Simulation summary

In$_3$VO$_6$ in R$\bar{3}$, No. 148 by r2SCAN meta-GGA → theoretical VBM–CBM gap 0.2 eV
Na$_2$ZnSiO$_4$ in Pc, No. 7 by DD-r2SCANH with spin-orbit coupling → theoretical VBM–CBM gap 7.4 eV
Cu$_2$CdGeTe$_2$Se$_2$ in C2, No. 5 by r2SCAN+rVV10 → volumetric mass density 5.93 g cm⁻³, decomposition energy ΔE$_d$ (compound minus competing phases) 21 meV atom⁻¹, cohesion energy 3.30 eV/atom
LaMg5Ga2 in Immm by Meep, on r2SCAN → wire-grid polarizer extinction ratio at 365 nm 25.9 dB, WGP transmittance at 365 nm 69 %
RaZnOS in Cmcm, No. 63 by HSE06 hybrid DFT → largest eigenvalue of the κ$_l$ tensor at room temperature (HSE06 + BTE) 3.64 W/(m K)
ThTa2O7 in Imma by HSE06 hybrid DFT → theoretical VBM–CBM gap 3.9 eV
K$_2$SO$_3$ in P$\bar{3}$m1, No. 164 by HSE06 hybrid DFT → theoretical VBM–CBM gap 6.4 eV
LiY$_4$Mg$_3$ in R$\bar{3}$m, No. 166 by r2SCAN meta-GGA → incompressibility 40 GPa
SrCo$_2$As$_2$ in I4/mmm, No. 139 by r2SCAN meta-GGA → flat-surface solar absorptance 49 %, light transmittance τ$_v$ of a layer of thickness 200 nm under daylight illumination 0.00 %, plasmonic figure of merit −ε′/ε″ at 555 nm 0.02, reflectance at 555 nm 43 %
Li$_2$PbGeS$_4$ in I$\bar{4}$2m, No. 121 by HSE06 hybrid DFT → theoretical E$_g$ (direct) 3.10 eV, theoretical fundamental gap including spin–orbit effects 2.15 eV, volumetric mass density 4.21 g cm⁻³, decomposition energy ΔE$_d$ (compound minus competing phases) -10 meV atom⁻¹; vs measured: band gap = 2.41 eV (tetragonal), density = 4.244 g/cm³ (tetragonal, 173 K, calculated from X-ray cell)
Al$_2$GeTe in I$\bar{4}$2d, No. 122 by Boltzmann equation in r2SCAN → r2SCAN BTE coherent share of κ$_{lat}$ at room temperature 0.69 %, κ$_{ph}$ anisotropy ratio (max/min, 300 K, r2SCAN-BTE) 1.07, r2SCAN BTE phonon thermal conductivity κ$_{ph}$ in the direction of poorest heat conduction at room temperature 21.44 W/(m K), average frequency-normalised phonon linewidth at room temperature (Boltzmann transport, r2SCAN) 0.72 %, isotropic average of the lattice thermal conductivity tensor at room temperature (Boltzmann transport, r2SCAN meta-GGA) 22.42 W/(m K)
ZnAl$_2$S$_4$ in P$\bar{3}$m1, No. 164, (0001) face by r2SCAN+rVV10 → γ$_{surf}$ 0.1 J m⁻²